Simulation summary

crystal, space group, case, method, result
Ga5Al3N4P4, #160, "neutral Ga antisite on the Al site (next to 3 N and 1 P), periodic cell with 48 atoms", LDA, computed energy gap between occupied and unoccupied states 0.000 eV
BaB2VO6, #148, -, HISS, computed energy gap between occupied and unoccupied states 3.863 eV; maximum site-projected spin moment 0.876 μ_B
HfZrTi2Se8, -, "Se-site S (next to 2 Ti and 1 Zr) in a sheet, substituted fraction x = 1/32", rev-vdW-DF2, computed energy gap between occupied and unoccupied states 0.043 eV
In2Ga5AlP8, P3m1, "neutral Ga vacancy (site 4 of 5), 48-atom cell", PBEsol, computed energy gap between occupied and unoccupied states 0.000 eV